According to LAK on r²SCAN geometries, an In atom (bonded to 4 O; 3.19 Å from the defect) at an O vacancy (charge 0; the missing O was bonded to 1 In and 1 Ga; nearest metals In at 1.6 Å, Ga at 1.6 Å, In at 3.2 Å, Zn at 3.6 Å and Ga at 3.8 Å) in amorphous InGaZnO4 of low density (4.75 g/cm³) (remark: such values missed their lab check, which had only other elements; a learned potential made the glass; the sign means little, as η is near 1) has a ¹¹⁵In C_Q of -195 MHz.